r²SCAN+rVV10 gives AsF6NO2 (space group No. 12) a hole mass (along b) of 7.1 m_e, a hole mass (at 14° from c) of 8.6 m_e and a hole mass (at 14° from the normal to the bc plane) of 14 m_e.
r²SCAN+rVV10 gives HgRb2S4Ti (space group No. 70) a mean Bader basin volume (Rb) of 30.0 Å³, a mean Bader basin volume (Hg) of 24.5 Å³, a mean Bader basin volume (Ti) of 10.0 Å³ and a mean Bader basin volume (S) of 34.5 Å³.
r2SCAN gives H2Li2SSe (space group No. 6) a nearest neighbours (H–S) of 1.34 Å, a nearest neighbours (H–Se) of 1.47 Å and a nearest neighbours (Li–S) of 2.50 Å.
r²SCAN+rVV10 gives C20H44N4NiO4P2S4 (space group No. 2) an energy of formation of -0.3 eV per atom.
r2SCAN gives ordered MgIn0.5Ga0.5 (space group No. 225) a wavelength (dip in reflectance) of 570 nm and a reflectance (dip in reflectance) of 39 %.
r2SCAN gives GePt4Si3Y2 (space group No. 115) a resistivity times mean free path along worst axis of 22.9 ×10⁻¹⁶ Ω m².
r2SCAN predicts that YAg2 (space group I4/mmm) has an interband ε2 (0.5 eV) of 9.6, an interband ε2 (0.75 eV) of 9.8, an interband ε2 (1 eV) of 13, an interband ε2 (1.25 eV) of 18, an interband ε2 (1.5 eV) of 18 and an interband ε2 (2 eV) of 17.
r2SCAN gives AgCrSe2 (space group No. 166) an energy above hull of 11 meV/atom, a cohesive energy of 3.42 eV/atom and a density of 5.78 g/cm³.
r²SCAN+rVV10 predicts that HfPoSe4 (space group P2/m) has a theoretical band gap of 1.4 eV.
r²SCAN+U gives F4Fe (space group No. 19) an energy of formation of -2.1 eV per atom.
r²SCAN+rVV10 gives C20H16N2O (space group No. 2) an energy above hull of 170 meV/atom, a cohesive energy of 5.29 eV/atom and a density of 1.40 g/cm³.
r2SCAN gives Ag2Au6In (space group No. 12) an electrons per atom (filled shells, In 5p) of 2.5 and a band centre from the Fermi level (filled shells, In 5p) of -4.06 eV.
r2SCAN predicts that LaPd4Te2 (space group No. 136) (remark: metallic, and in good metals electrons carry most of the heat) has an electronic thermal conductivity by Wiedemann Franz at 300 K of 7.7 W/(m K), a bulk over shear modulus of 3.67, a longitudinal sound speed of 4.02 km/s, a transverse sound speed of 1.79 km/s, a mean sound speed of 2.02 km/s, a Debye temperature of 221 K and a minimum lattice thermal conductivity of 0.57 W/(m K).
r2SCAN gives As4CoLa2Ni3 (space group No. 115) a shear modulus of 65.9 GPa, a Young's modulus of 167 GPa, a Poisson ratio of 0.27, a density of 7.90 g/cm³, a hydrostatic bulk modulus of 120 GPa and a universal anisotropy index of 0.17.
r2SCAN predicts that CoGeNb (space group No. 216) has a mean electron mass of 1.20 electron masses.
r2SCAN predicts that K2GdF6 (space group P-62m) has a volume of 15 Å³ per atom.
r²SCAN+rVV10 predicts that Br2F3Tl5 (space group No. 12) has an electrons per atom (filled shells, Tl 6s) of 1.8, a band centre from the valence band top (filled shells, Tl 6s) of -3.34 eV, an electrons per atom (filled shells, Tl 6p) of 0.7, a band centre from the valence band top (filled shells, Tl 6p) of -3.09 eV, an electrons per atom (filled shells, Br 4p) of 5.4 and a band centre from the valence band top (filled shells, Br 4p) of -1.46 eV.
r2SCAN gives Co2O3Rb2 (space group No. 62) a Curie temperature of 233 K, a mean field temperature of 636 K, a Curie Weiss temperature of -616 K and a magnon bandwidth of 124 meV.
r2SCAN gives AuBaZn (space group No. 194) a states at the Fermi level of 0.71 per eV per atom.
r2SCAN gives Bi2LaRh2 (space group No. 11) a states at the Fermi level per eV per atom of its element (La 5d) of 0.67, a states at the Fermi level per eV per atom of its element (La 4f) of 0.11, a states at the Fermi level per eV per atom of its element (Rh 4d) of 0.64, a states at the Fermi level per eV per atom of its element (Bi 6s) of 0.051 and a states at the Fermi level per eV per atom of its element (Bi 6p) of 0.41.
r2SCAN predicts that Sc (space group No. 166) has a states at the Fermi level per eV per atom of its element (Sc 3d) of 0.67.
r2SCAN gives Pd2AuZn9 (space group P4/mmm) an interband ε2 (0.5 eV) of 59, an interband ε2 (0.75 eV) of 24, an interband ε2 (1 eV) of 9.5, an interband ε2 (1.25 eV) of 6.0, an interband ε2 (1.5 eV) of 11 and an interband ε2 (2 eV) of 13.
HSE06 predicts that Na2SrV3O9 (space group P21/c) has a theoretical least direct gap of 3.49 eV.
r²SCAN + SOC gives CsGaI4 (space group No. 82) a valence spin splitting of 0.00 meV, a valence spin splitting coefficient α of 0.06 eV Å and a conduction spin splitting of 0.00 meV.